Computed values

crystal, case, method, remark, initial-state ΔBE(O 1s) vs. the O mean in the defect-free film [eV], defect-induced initial-state shift in the O 1s binding energy of the same atom [eV]
"a-InGaZnO4 (low density, 5.53 g/cc)", "O atom (bonded to 2 In and 2 Zn; 3.83 Å from the defect) at interstitial H (charge -1; as a hydroxyl; nearest metals Zn at 2.4 Å, In at 2.5 Å, In at 2.5 Å, In at 2.6 Å and Ga at 2.9 Å)", r2SCAN, "not checked against measurements; a learned potential made the glass; it may ionize in a larger cell; metals trap two of the electrons, and in HSE06 such forms are almost never as stable as charge +1; without the cell's charged background, about 0.2 eV higher per unit of positive charge; with the core hole its sign may differ", 0.49, -0.02